Computed values

Task: estimate the r2SCAN result for W₅B₄C₃ (0001) (R3m).
Answer: γ_surf 2.57 J/m^2

Q: What does r2SCAN give for the (0001) surface of SrAlSi (P-6m2)?
A: The γ_surf is 0.90 J/m^2.

Task: estimate the r2SCAN result for Sc₃MgN (210) (Pm-3m).
Answer: γ_surf 1.63 J/m^2

Task: estimate the r2SCAN+rVV10 result for the (10-1) surface of (BF3)(PF3) (P1).
Answer: γ_surf 0.11 J/m^2

Q: What does r2SCAN give for CaRuIr (101) (Imma)?
A: The γ_surf is 1.59 J/m^2.

Q: What does r2SCAN give for Y₃Se₄ (201) (Cmmm)?
A: The γ_surf is 0.49 J/m^2.

Q: What does r2SCAN give for Cs₃TaNb₂O₆F₆ (010) (Pc)?
A: The γ_surf is 0.32 J/m^2.

Q: What does r2SCAN give for the (311) surface of Cs2NaFeF6 (Fm-3m)?
A: The γ_surf is 0.42 J/m^2.

Task: estimate the r2SCAN result for CoPtP₄ (100) (P2₁/c) (spin-restricted).
Answer: γ_surf 1.25 J/m^2

Q: What does r2SCAN give for Be₂Ge₃O₈ (010) (Pmn2₁)?
A: The γ_surf is 0.19 J/m^2.

Task: estimate the r2SCAN result for the (221) surface of AcPb3 (Pm-3m).
Answer: γ_surf 0.56 J/m^2

Q: What does r2SCAN give for SiO₂ (010) (C2)?
A: The γ_surf is 2.26 J/m^2.
In the lab, SiO2 (phase not stated) shows a mean surface energy of 0.287 J/m² (surface free energy in vacuo).

Q: What does r2SCAN+rVV10 give for the (120) surface of Ag2HgTiS4 (Pmn21)?
A: The γ_surf is 0.34 J/m^2.

Task: estimate the r2SCAN result for LiNb₃O₈ (101) (P2₁/c).
Answer: γ_surf 0.87 J/m^2

Q: What does r2SCAN give for FeO₂ (110) (P4₂/mnm)?
A: The γ_surf is 0.45 J/m^2.

Task: estimate the r2SCAN+rVV10 result for ThSn₂N (010) (Cmcm).
Answer: γ_surf 0.61 J/m^2

Q: What does r2SCAN give for the (100) surface of V7WO16 (Fmmm)?
A: The γ_surf is 0.75 J/m^2.

Task: estimate the r2SCAN result for CaPt₃O₆ (001) (Cmmm) (remark: may be polar).
Answer: γ_surf 1.55 J/m^2

Task: estimate the r2SCAN result for ScAlTiO₅ (010) (Amm2).
Answer: γ_surf 1.10 J/m^2

Q: What does r2SCAN give for SrGe₂ (112) (I4₁/amd)?
A: The γ_surf is 0.51 J/m^2.

Task: estimate the r2SCAN result for Sr₆Ca₂ScO₉ (10-12) (P-31m).
Answer: γ_surf 0.68 J/m^2

Q: What does r2SCAN give for the (112) surface of TiTaRe2 (P4/mmm)?
A: The γ_surf is 3.61 J/m^2.

Q: What does r2SCAN give for Zn₅Ga₁₂O₂N₁₄ (010) (Pm)?
A: The γ_surf is 1.69 J/m^2.

Q: What does r2SCAN+rVV10 give for K₂Cu₃Se₃ (001) (P4/nmm)?
A: The γ_surf is 0.19 J/m^2.

Task: estimate the r2SCAN result for the (100) surface of Na2Mg2Al(PO4)3 (C2).
Answer: γ_surf 0.66 J/m^2

Task: estimate the r2SCAN result for the (013) surface of Ca2MgPd2 (Immm).
Answer: γ_surf 0.85 J/m^2

Task: estimate the r2SCAN result for AgZn₃ (10-14) (R-3m).
Answer: γ_surf 0.64 J/m^2

Task: estimate the r2SCAN+rVV10 result for the (310) surface of Nb3Ir4In2Sb3 (P-43m).
Answer: γ_surf 2.24 J/m^2

Task: estimate the r2SCAN result for Ta₂WTc (110) (Fm-3m).
Answer: γ_surf 3.18 J/m^2

Q: What does r2SCAN give for Pb₂SnGeTe₄ (21-1) (P1)?
A: The γ_surf is 0.22 J/m^2.

Task: estimate the r2SCAN result for the (10-12) surface of Ti2GaB2 (P-6m2).
Answer: γ_surf 2.48 J/m^2

Q: What does r2SCAN give for Tm₅As₂S₄ (211) (P2/m)?
A: The γ_surf is 0.65 J/m^2.